DFT results

We ran GAM on HfVAl2 (P4/mmm, No. 123) and found that its calculated band gap is 0.0 eV. We ran hybrid DFT (HSE06) on Te (tellurium) (P3_121, No. 152) and found that its calculated band gap is 0.8 eV. When it is measured, the band gap is 0.32 eV (300 K, direct). When SeO2 (selenium(IV) oxide) (P4_2/mbc, No. 135) (shear strain of +0.75% between the [110] and [001] directions) is calculated with HSE06+D3(BJ), the calculated band gap is 5.2 eV. When Li3NbS3Te (R3m, No. 160) (+2% biaxial strain parallel to (0001), zero out-of-plane strain) is calculated with PBEsol+DMFT, the calculated band gap is 2.3 eV. We ran hybrid DFT (HSE06) on Sr2PtCu3 (R-3m, No. 166) and found that its calculated band gap is 0.0 eV. When AuInS2 (I-42d) (on the lattice of AgInS2) is calculated with hybrid DFT (HSE06), the calculated band gap is 0.3 eV. We ran GLLB-SC on cubic perovskite barium tin oxide and found that its calculated band gap is 3.0 eV. Experiment gives it a band gap of 3.1 eV (perovskite). We ran hybrid DFT (HSE06) on WTi4 (C2/m, No. 12) and found that its calculated band gap is 0.0 eV. We ran HISS on Ca4TeSF4 (C2/m) and found that its calculated band gap is 3.4 eV. When Cs2TlIrCl6 (Fm-3m, No. 225) is calculated with vdW-DF3-opt2, the calculated band gap is 1.6 eV. When Ag3AsSe4 (P-43m, No. 215) is calculated with hybrid DFT (HSE06), the calculated band gap is 0.0 eV. We ran mBEEF on Fe2SnGe (Fm-3m, No. 225) and found that its calculated band gap is 0.0 eV. When InGaAl2N4 (R-3m, No. 166) (ε_[0001] = -3%, uniaxial) is calculated with hybrid DFT (HSE06), the calculated band gap is 3.5 eV. We ran WC on AgSb3 (P4/mmm) (on the lattice of AgIn3) and found that its calculated band gap is 0.0 eV. When LaPt3 (Pm-3m, No. 221) is calculated with HISS, the calculated band gap is 0.0 eV. When Mg2Cd3STe4 (R3m, No. 160) is calculated with GW (G₀W₀@r2SCAN), the calculated band gap is 2.0 eV. When In5Ga2P5As2 (R3m, No. 160) (biaxially strained by -1.5% in the (0001) plane) is calculated with hybrid DFT (HSE06), the calculated band gap is 0.9 eV. When Mg2Hf3ZrIn6 (I4mm) is calculated with r2SCAN+D3(BJ)-ATM, the calculated band gap is 0.0 eV. We ran HISS on Ga4AlAs2Sb3 (Imm2, No. 44) and found that its calculated band gap is 1.1 eV. We ran r2SCAN+rVV10 on Pt8Sn (I4/mmm, No. 139) and found that its calculated band gap is 0.0 eV. We ran DFT (PBEsol) on Zn2STe (R3m, No. 160) and found that its calculated band gap is 0.3 eV. In experiments on ZnS0.5Te0.5 (alloy), the band gap is 2.36 eV. We ran hybrid DFT (HSE06) on SrCu (R-3m, No. 166) (ε_[0001] = -2%, uniaxial) and found that its calculated band gap is 0.0 eV. We ran GW (G₀W₀@r2SCAN) on AuC2N3 (Cmcm, No. 63) and found that its calculated band gap is 3.4 eV. When PbGeTeO6 (P312, No. 149) is calculated with DD-PBE0, the calculated band gap is 4.2 eV.